Calculated properties

SrPb2S3 (P-3m1) by DFT (r2SCAN) -> average effective mass of the heavier carrier 0.35 m_0
monoclinic ZnAs$_{2}$ by r2SCAN+rVV10 -> average effective mass of the heavier carrier 0.31 m_0